Calculated properties

Formula; Space group; Functional; Remark; Highest phonon wavenumber at q = 0 (without LO–TO splitting) [cm^-1]
SiTeS; P21/c; r²SCAN+rVV10; without LO-TO splitting; 568
BaGeOF4; Pbcm; r2SCAN; without LO-TO splitting; 851
H2S; Pbcm; r²SCAN+rVV10; without LO-TO splitting; 2568
W2ZnLi2O8; P-1; r2SCAN; without LO-TO splitting; 914
GaAlCl4; Pnna; r²SCAN+rVV10; without LO-TO splitting; 509
Fe3Sr2O3Se2; Pbam; r2SCAN; without LO-TO splitting; 506
BaSr(SeO4)2; R-3; r2SCAN; without LO-TO splitting; 893
FeLiSi2O6; C2/c; r²SCAN+U; without LO-TO splitting; 1098
PdY3; Pnma; r2SCAN; without LO-TO splitting; 164
Ca5N2Se2; C2/m; r2SCAN; without LO-TO splitting; 413
GdTlSe2; R-3m; r²SCAN+rVV10; without LO-TO splitting; 163
fluorcaphite (SrCa4P3O12F); -; r2SCAN; without LO-TO splitting; 1123
α-FeLiPO4; -; r²SCAN+U; without LO-TO splitting; 1132
Al2Ba3N4; C2/c; r2SCAN; without LO-TO splitting; 705
low-temperature argyrodite Li6PS5I; -; r2SCAN; without LO-TO splitting; 578
PbAgNaBr4; Imma; r²SCAN+rVV10; without LO-TO splitting; 190